{"compound": "trigonal TaWSe3Te", "space_group": "No. 156", "system": "neutral antisite Se on the Ta sublattice (Se_Ta) (next to 6 Se), relative to the pure elements, supercell of 36 atoms", "method": "HSE06", "remark": "doubtful: it includes the strain energy of another functional's geometry", "formation energy [eV]": 3.71}
{"compound": "trigonal In4Ga2Te3Se3", "space_group": "No. 156", "system": "neutral antisite Ga on the Se sublattice (Ga_Se) (site 2 of 3), relative to the pure elements, supercell of 36 atoms", "method": "LDA", "remark": "doubtful: it includes the strain energy of another functional's geometry", "formation energy [eV]": 2.76}
{"compound": "cubic Co2GaGe", "space_group": "No. 225", "system": "neutral missing Ga atom (v_Ga), relative to the pure elements, supercell of 32 atoms", "method": "BEEF-vdW", "remark": "doubtful: it includes the strain energy of another functional's geometry", "formation energy [eV]": 0.53}
{"compound": "cubic Laves phase PuRu2", "system": "neutral antisite Ru on the Pu sublattice (Ru_Pu), 24-atom host supercell, Ru-rich regime", "method": "LDA", "remark": "doubtful: it includes the strain energy of another functional's geometry", "formation energy [eV]": 1.90}
{"compound": "SnGe11", "space_group": "Pmm2", "system": "neutral Ge vacancy (site 2 of 7), 24-atom cell, Ge-rich", "method": "r²SCAN", "remark": "doubtful", "formation energy [eV]": 2.08}
{"compound": "orthorhombic TiPtPd", "space_group": "No. 62", "system": "neutral missing Pd atom (v_Pd), relative to the pure elements, supercell of 24 atoms", "method": "PET-OMAD-S (machine-learned potential)", "formation energy [eV]": 1.99}
{"compound": "monoclinic In2BiSbTe4", "space_group": "No. 10", "system": "neutral missing Bi atom (v_Bi), relative to the pure elements, supercell of 32 atoms", "method": "r2SCAN+D3(BJ)", "remark": "doubtful", "formation energy [eV]": 0.07}
{"compound": "monoclinic Hf4S5Te3", "space_group": "No. 6", "system": "neutral missing Hf atom (v_Hf) (site 4 of 4), relative to the pure elements, supercell of 24 atoms", "method": "HSE06+D3(BJ)", "remark": "doubtful: it includes the strain energy of another functional's geometry", "formation energy [eV]": 5.45}
{"compound": "Pd5Ag2Bi", "space_group": "C2/m", "system": "neutral Pd-on-Bi antisite, 32-atom cell, from the pure elements", "method": "r²SCAN", "formation energy [eV]": 0.96}
{"compound": "triclinic CdIn2SeTe3", "space_group": "No. 1", "system": "neutral antisite In on the Se sublattice (In_Se), relative to the pure elements, supercell of 35 atoms", "method": "r²SCAN", "formation energy [eV]": 2.53}
{"compound": "In5Ga2P6As", "space_group": "R3m", "system": "neutral As-on-Ga antisite (next to 1 As and 3 P), 42-atom cell, from the pure elements", "method": "PBEsol", "formation energy [eV]": 1.80}
{"compound": "monoclinic Rh3IrGe4", "space_group": "No. 6", "system": "neutral Ir self-interstitial (Ir_i), relative to the pure elements, supercell of 32 atoms", "method": "PET-OMAD-S (machine-learned potential)", "formation energy [eV]": 2.75}
{"compound": "Pd5Cu2Sb", "space_group": "Fmmm", "system": "neutral Sb-on-Cu antisite (site 1 of 2), 32-atom cell, from the pure elements", "method": "PBEsol", "formation energy [eV]": -0.85}
{"compound": "tetragonal ScBiSe", "space_group": "No. 129", "system": "neutral O in an interstitial position (O_i), relative to the pure elements, supercell of 24 atoms", "method": "MACE-MPA-0 (machine-learned potential)", "formation energy [eV]": -3.68}
{"compound": "CeNiGa6", "space_group": "P4/mmm", "system": "neutral Ce vacancy, 32-atom cell, from the pure elements", "method": "PBEsol", "formation energy [eV]": 3.24}
{"compound": "rhombohedral Ca3Lu4O9", "space_group": "No. 146", "system": "neutral missing Lu atom (v_Lu) (site 1 of 4), relative to the pure elements, supercell of 32 atoms", "method": "SevenNet-l3i5 (machine-learned potential)", "formation energy [eV]": 12.02}